Simulation summary

metathesis reaction BBr3 + SiH2Cl2 → BHBr2 + SiHBrCl2 in the gas phase; ωB97X-D3(BJ); reaction entropy change ΔS at 298 K and a pressure of 1 bar 14.9 J/(mol K); reaction zero-point energy change ΔE_ZPE 2.5 kJ mol⁻¹
protonolysis reaction In(CH3O)2(CH3)(g) + CH3OH(g) → In(CH3O)3(g) + CH4(g); ωB97X-D3(BJ); reaction entropy change ΔS at 298 K and a pressure of 1 bar -31.1 J/(mol K); reaction zero-point energy change ΔE_ZPE -2.9 kJ mol⁻¹